Formula  Space group  Case  Method  Result
triclinic LiAg<sub>2</sub>IBr<sub>6</sub>  #1  -  r2SCAN+rVV10  mean atomic volume 29 Å³ per atom
monoclinic Ca<sub>2</sub>Zn(BO<sub>3</sub>)<sub>2</sub>  #12  -  r2SCAN  electron effective mass m* 0.49 mₑ
tetragonal CaCoRuB<sub>2</sub>  #119  -  r2SCAN  ε<sub>2</sub>^inter(3 eV) 8.2; ε<sub>2</sub>^inter(5 eV) 6.3
monoclinic ordered Cs<sub>0.4</sub>Na<sub>0.6</sub>I  #12  -  r2SCAN+rVV10  average QTAIM charge of Cs 0.81 e; average QTAIM charge of Na 0.87 e; average QTAIM charge of I -0.85 e
rhombohedral Nb<sub>2</sub>Rh<sub>3</sub>In<sub>2</sub>  #166  -  r2SCAN  L* (CIELAB colour) 75; CIE a* 1; CIELAB b* (+ yellow, − blue) -2; C* 2
triclinic HgZn<sub>2</sub>NpO<sub>6</sub>  #2  Mössbauer signal from 237Np nuclei  r2SCAN  isomer shift (IS) at the Np site relative to NpAl<sub>2</sub> -59 mm/s
tetragonal CsRbCaH<sub>4</sub>  #107  -  r2SCAN  hole effective mass in the ab plane 1.1 mₑ; effective mass of holes in the c direction 7.7 mₑ
hexagonal Ti<sub>4</sub>Ga<sub>3</sub>  #191  -  r2SCAN  shortest Ti–Ti bond length 2.26 Å; shortest Ga–Ga bond length 2.54 Å; nearest-neighbour bond length d(Ti–Ga) 2.84 Å
rhombohedral TlAg<sub>2</sub>Np<sub>3</sub>S<sub>8</sub>  #160  -  r2SCAN+rVV10  mean atomic volume 25 Å³ per atom
monoclinic CrSnSe<sub>3</sub>  #11  -  r2SCAN+rVV10  abs(m<sub>spin</sub>) on Cr (SOC) 2.98 μ_B
CaRh2As2  I4/mmm  -  r2SCAN  Rh 4d PDOS per atom integrated over occupied states 8.4; occupied Rh 4d band centre relative to E<sub>F</sub> -3.16 eV; As 4s PDOS per atom integrated over occupied states 1.6; occupied As 4s band centre relative to E<sub>F</sub> -12.32 eV; As 4p PDOS per atom integrated over occupied states 3.7; occupied As 4p band centre relative to E<sub>F</sub> -4.78 eV
YAuOS  P2221  -  r2SCAN  energy separation between the two highest valence bands 0.00 eV
tetragonal Fr<sub>2</sub>WOCl<sub>5</sub>  #107  -  r2SCAN+U+rVV10  hole effective mass in the ab plane 10 mₑ; effective mass of holes in the c direction 6.3 mₑ
triclinic Ca<sub>5</sub>Cu<sub>2</sub>Ir<sub>2</sub>O<sub>12</sub>  #1  -  r2SCAN  bulk modulus K 100 GPa
monoclinic KGeBr<sub>3</sub>  #11  -  HSE06  computed smallest direct band-gap energy E<sub>g</sub>,dir 3.89 eV; computed SOC-corrected band gap 3.77 eV
tetragonal V<sub>5</sub>SiB<sub>2</sub>  #140  -  r2SCAN  electric field gradient (EFG) V<sub>zz</sub> at silicon nuclei 1.15 ×10²¹ V/m²; EFG asymmetry parameter η at the Si site 0.00; electric field gradient (EFG) V<sub>zz</sub> at boron nuclei 0.40 ×10²¹ V/m²; EFG asymmetry parameter η at the B site 0.21; size of the B NMR quadrupolar coupling C<sub>Q</sub> 0.388 MHz; B NQR frequency ν<sub>NQR</sub> (highest line) 0.195 MHz